Calculated properties

Formula  Space group  System  Functional  Remark  Result  expt.
LaTa3O9  Pnma  -  RS-DDH  -  calculated widest gap in the density of states around E<sub>F</sub> 4.640 eV; calculated ε(lowest unoccupied) − ε(highest occupied) 4.640 eV  LaTa3O9 (perovskite): band gap = 3.87 eV
Ga<sub>4</sub>P<sub>3</sub>Sb  Amm2  As at the Sb position, on 1 of 4 sublattice sites  DD-RSH-CAM+SOC  -  calculated widest gap in the density of states around E<sub>F</sub> 1.046 eV; calculated ε(lowest unoccupied) − ε(highest occupied) 1.046 eV  -
TaLaBa<sub>2</sub>O<sub>6</sub>  R-3  Sb at the Ta position, on 1 of 4 sublattice sites  MS1  -  calculated widest gap in the density of states around E<sub>F</sub> 4.117 eV; calculated ε(lowest unoccupied) − ε(highest occupied) 4.117 eV  -
Ga<sub>4</sub>Ag<sub>2</sub>PdBa  R-3m  (10-10) slab, film thickness 5.1 Å  HSE  -  calculated energy band gap 0.00 eV  -
TaFr<sub>2</sub>Cl<sub>6</sub>  Fm-3m  (111) slab, film thickness 18.0 Å  HSEsol  -  calculated energy band gap 0.00 eV  -
ZrHfS<sub>2</sub>Se<sub>2</sub>  -  F at the S position (next to 2 Hf and 1 Zr) in a sheet, on 1 of 12 sublattice sites  GGA-PBEsol  -  calculated widest gap in the density of states around E<sub>F</sub> 0.673 eV; calculated ε(lowest unoccupied) − ε(highest occupied) 0.000 eV  -
CuLi<sub>3</sub>Cl<sub>4</sub>  R3m  -  MACE-MPA-0 (machine-learned potential)  -  Hill shear modulus 9.26 GPa; E<sub>Hill</sub> 24.84 GPa; elastic stiffness constant C<sub>11</sub> 42.29 GPa; elastic stiffness constant C<sub>12</sub> 21.76 GPa; elastic stiffness constant C<sub>13</sub> 15.62 GPa; elastic stiffness constant C<sub>33</sub> 43.86 GPa  -
TaCu2Al  P4/mmm  (110) surface, 6.1 Å film  r2SCAN+SOC  -  electron work function 4.44 eV  -
TaPdTe2  P21/c  sheet, 2 layers  HSE06+D3(BJ)  -  electron work function 4.52 eV  -
Mo<sub>4</sub>S<sub>2</sub>TeSe<sub>5</sub>  Pm  -  HSE  doubtful: it includes the strain energy of another functional's geometry  heat of formation -0.73 eV per atom  -
AlInO<sub>2</sub>  R-3m  Ge at the Al position, on 1 of 7 sublattice sites  HSE  doubtful: it includes the strain energy of another functional's geometry  ΔE<sub>sub</sub> 4.18 eV  -
CdMgSSe  Cm  (010) slab, film thickness 4.2 Å  r2SCAN+D4  -  calculated energy band gap 3.17 eV  -
AcScTeO6  P312  (11-20) surface, 10.7 Å film  r2SCAN+rVV10  -  E<sub>vac</sub> − E<sub>CBM</sub> 3.93 eV  -
RuSc<sub>6</sub>Te<sub>2</sub>  P-62m  -  r²SCAN  -  DOS within ~0.4 eV of E<sub>F</sub> 0.900 states/eV per atom  -
Cr<sub>3</sub>W  Fm-3m  (110) slab, film thickness 4.1 Å  PET-OMat-S (machine-learned potential)  -  E<sub>surf</sub> 3.06 J m-2  -
V<sub>12</sub>GeAs<sub>3</sub>  Fm-3  -  r²SCAN  -  calculated energy band gap 0.00 eV  -
MnPd14Ga  P4/mmm  neutral Pd vacancy (site 5 of 5), 32-atom cell  r²SCAN  doubtful  total spin moment per cell 12.51 μ_B  -
NbTlBa<sub>2</sub>O<sub>6</sub>  R-3  Sr at the Ba position, on 1 of 8 sublattice sites  r2SCANh  -  calculated widest gap in the density of states around E<sub>F</sub> 3.514 eV; calculated ε(lowest unoccupied) − ε(highest occupied) 3.514 eV  -
Sn<sub>3</sub>GeS<sub>3</sub>Se<sub>5</sub>  P3m1  neutral Se monovacancy (site 2 of 5), vs. pure elements, 48 atoms/cell  r2SCAN+rVV10  -  E<sub>f</sub> 1.57 eV  -
CuNi<sub>2</sub>Ru<sub>2</sub>  I4/mmm  (110) slab, film thickness 5.5 Å  BEEF-vdW  -  electron work function 5.01 eV  -
Ge<sub>2</sub>STe  P2<sub>1</sub>/m  (010) slab, film thickness 8.0 Å  LDA  -  ionization potential (IP) 5.00 eV  -
Ni<sub>2</sub>Cu<sub>3</sub>CoMn<sub>2</sub>  Fmmm  -  GGA-PBEsol  -  atomic volume 11.2 Å^3/atom  -
MoZnF<sub>6</sub>  R-3  (11-20) slab, film thickness 7.8 Å  r²SCAN  -  electron work function 6.08 eV  -
Tl5BiTe4  C2/m  -  HSE  -  minimum atomic pair distance r<sub>min</sub> 3.137 angstrom  -
PdYBC  -  (100) slab, ~9 Å thick, indexed on the ordered crystal's axes, outermost Pd replaced by Cu  AM05  -  DOS within ~0.2 eV of E<sub>F</sub> 0.291 states/eV per atom  -
ZnCo<sub>2</sub>Y<sub>2</sub>  P4/mbm  Li at the Zn position, on 1 of 6 sublattice sites  PET-OMat-S (machine-learned potential)  -  ΔE<sub>sub</sub> 0.73 eV  -
Zn4SSe2Te  R3m  (11-20) surface, 10.0 Å film  GGA-PBEsol  -  E<sub>vac</sub> − E<sub>CBM</sub> 3.77 eV  -
Ni<sub>3</sub>Cs<sub>2</sub>Te<sub>4</sub>  Fmmm  (110) slab, film thickness 11.4 Å  WC  -  electron work function 2.71 eV  -
MoW<sub>2</sub>Ta  Immm  -  HSE  -  calculated energy band gap 0.00 eV  -
WZrPdSe<sub>6</sub>  Cm  -  HSE06+D3(BJ)  -  DOS within ~0.2 eV of E<sub>F</sub> 0.147 states/eV per atom  -
hexagonal SnTi<sub>3</sub>  -  -  OFR2  -  DOS within ~0.4 eV of E<sub>F</sub> 1.190 states/eV per atom  -
NaH<sub>2</sub>S<sub>2</sub>O<sub>4</sub>  C2  As at the S position (2-fold site), on 1 of 8 sublattice sites  DD-r2SCANH  doubtful  calculated widest gap in the density of states around E<sub>F</sub> 4.700 eV  -